Task: estimate the SCAN+rVV10 result for La2TeSeS (P2/m).
Answer: La2Te2S–La2Se2S mixing energy (R-3m endmembers as reference) 1.767 meV per atom

Task: estimate the DFT (LDA) result for monoclinic La4TeSe3S2 (Pm, no. 6) (remark: doubtful: it includes the strain energy of another functional's geometry).
Answer: La2Te2S–La2Se2S mixing energy (R-3m endmembers as reference) 2.110 meV per atom